DFT results

Crystal & Symmetry & Theory & Result \\
\hline
Mn$_{3}$Fe$_{2}$SiC & Cmcm, no. 63 & r2SCAN+DMFT at 600 K with a fixed double counting & DMFT luminous transmittance of a 10 nm thick metallic film 23 %; paramagnetic gap from the DMFT optics calculation 0.0 eV; ratio of DMFT to DFT optical spectral weight up to 0.5 eV 87 %; DMFT absorption coefficient at 5000 nm 23.5 per μm; 5000 nm optical reflectivity within DMFT 81 %; DMFT solar absorptance of a flat surface 40.5 % \\
cubic aluminum phosphide & - & G0W0@r2SCAN & theoretical spin-orbit-corrected G0W0 minimum direct gap 4.46 eV; theoretical E$_{g}$,dir − E$_{g}$ (G0W0+SOC) 1.81 eV \\
BaSn(BO3)2 & R-3 & r2SCANh & ε$_{inf}$ 2.95; lowest zone-center optical phonon frequency 96 cm⁻¹; frequency of the highest optical mode at the Γ point (LO–TO splitting included) 1404 cm⁻¹ \\
Sr$_{6}$Bi$_{3}$O & Cmc2$_{1}$, no. 36 & r2SCAN+rVV10 & magnetic moment 0.00 Bohr magnetons per atom \\
Hf$_{4}$InC$_{3}$ & P6$_{3}$/mmc, no. 194 & r2SCAN meta-GGA & heat of formation -0.97 eV/atom \\
Mg$_{6}$Al$_{7}$ & R$\bar{3}$m, no. 166 & r2SCAN meta-GGA & magnetic moment 0.00 Bohr magnetons per atom \\
Ca3Re4Ge4 & I-43m & r2SCAN meta-GGA & rigidity modulus 48 GPa; E 125 GPa \\
Nd$_{4}$HgS$_{2}$ & R$\bar{3}$m, no. 166 & r2SCAN meta-GGA & rigidity modulus 19 GPa; E 52 GPa \\